In-Ga-Zn oxide (amorphous, 2:1:2 metal atomic ratio), O atom (bonded to 1 In and 2 Zn; 3.55 Å from the defect) at an O vacancy (charge +2; the missing O was bonded to 2 In and 2 Zn; nearest metals In at 2.4 Å, Zn at 2.7 Å, In at 2.8 Å, Zn at 3.2 Å and In at 3.6 Å) by LAK on r²SCAN geometries (remark: such values missed their lab check; a learned potential made the glass; includes a lasting rearrangement of the glass) => quadrupole coupling C_Q of ¹⁷O 3.92 MHz
a shorted capacitor of wurtzite Al0.75Y0.25N (0001) between Si-ended CoSi2(111) electrodes, 8 cation planes thick, ordered alloy with zigzag chains of the rarer cation, fluorite-type CoSi2 strained to fit the film, abrupt single-domain model by r²SCAN+rVV10 (remark: not checked against measurements; an electrode reconstructed) => out-of-plane polarization in the film's middle as a share of the bulk's 101 %
a-SiO$_2$ slab with 4.1 surface OH per nm², reaction O-[C6H15Si]* + MoO2Cl2 → O-MoOCl2(O[C6H15Si])* at a full inhibitor layer of butyl(dimethylamino)dimethylsilane (bound by SiMe2(nBu)(NMe2) + H* → SiC6H15* + C2H7N; 2.1 per nm²), less one molecule per cell,, surface cell area 1.45 nm², p = 10 Pa by transition-state theory on optB88-vdW//r²SCAN+rVV10 (remark: not checked against measurements; an unconfirmed saddle; one patch of a glass that a learned potential made; the slab has a lower form; with estimated vibrations) => log10 of the rate constant of the reaction from the adsorbed state in s⁻¹ (400 °C) 1.4
clean Ru(0001), F atom (bonded to Mo, and to Ru of the surface; F-Mo 1.98 Å, F-surface Ru 2.15 Å; one of 3 alike) of intact adsorbed MoF6, adsorbate coverage of 0.99 per nm² by r²SCAN on r²SCAN+rVV10 geometries (remark: at best metastable, as a reacted form is lower) => Bader charge of F (ground state) -0.61 e, Bader charge of F (with the core hole, counting its charge) -0.02 e, adsorbate's gain of Bader electrons with the core hole (which overstates the charge transfer) 0.63